DFT results

La2Ni2In (space group P4/mbm), +1.2% biaxial strain in the (100) plane / r²SCAN / volume: 23 Å³ per atom
trigonal Fe$_5$Si (space group No. 164), (0001)-plane biaxial strain: -0.5% / PBEsol / energy relative to the unstrained cell: 0.953 meV/atom / mean in-plane stress, positive in tension: -2.393 GPa
triclinic C$_7$H$_{10}$O$_5$ (space group No. 1), at p = 3 GPa / HSE06+D3(BJ) / calculated band gap: 6.4 eV
tetragonal CaIr$_2$Sn$_7$ (space group No. 139) / r²SCAN / volume: 23 Å³ per atom
tetragonal AgFe$_2$Ni$_4$Pt (space group No. 123) / EAM (force field) / shear modulus (Hill average): 46.49 GPa / Young's modulus (Hill average): 124.8 GPa / elastic constant C11: 165.9 GPa / elastic constant C12: 123.8 GPa / elastic constant C13: 111.9 GPa / elastic constant C33: 160.2 GPa
tetragonal Au$_3$Co (space group No. 139) / MACE-MPA-0 (machine-learned potential) (remark: not the ground state) / formation energy: 0.2 eV per atom
magnesium metasilicate post-perovskite (space group No. 63), +1.2% axial strain in the [100] direction / rigid-ion Morse (force field) / energy relative to the unstrained cell: 1.557 meV/atom / uniaxial stress, positive in tension: 4.729 GPa
rock-salt indium monotelluride, +2% strain along the [110] axis, no transverse cell relaxation / r²SCAN / density of states within about 0.2 eV of the Fermi level: 0.490 states/eV per atom / mean Fermi velocity: 9.236 10⁵ m/s / energy relative to the unstrained cell: 2.418 meV/atom / uniaxial stress, positive in tension: 1.204 GPa
triclinic ordered Al$_{0.25}$In$_{0.75}$Se (space group No. 1), ordered, space group P1, 50% unlike pairs / PET-MAD-S 1.6+D3(BJ) (machine-learned potential) / energy relative to the Cm order: -9.043 meV/atom
tetragonal Cs$_3$FO$_4$ (space group No. 139), at p = 2 GPa / r²SCAN / change in volume: -7.480 %
TiWO5 (space group C2/c) / PBEsol / density: 5.020 g/cm³ / mean distance to the nearest neighbour: 1.834 Å / lattice constant a: 7.718 Å / lattice constant b: 8.122 Å / lattice constant c: 7.416 Å / β of the conventional cell: 117.5 °
Cu4Cd2Ge2SeSTe6 (space group Cm) / PBEsol / lattice constant a: 11.57 Å / lattice constant b: 8.485 Å / lattice constant c: 8.478 Å / density: 5.986 g/cm³ / mean distance to the nearest neighbour: 2.451 Å / β of the conventional cell: 90.74 °